compound, space group, method, average Hf-site bond length (2 nearest neighbors) [angstrom]
Cu2SnHfO4, Cm, rev-vdW-DF2, 1.993
Lu4HfO4Se4, C2/m, PBE, 2.058